{"formula": "Br6Tl2Zr", "sg": "C2/m", "xc": "GLLB-SC", "hole eff. mass (directional harmonic avg.) [m0]": 1.788}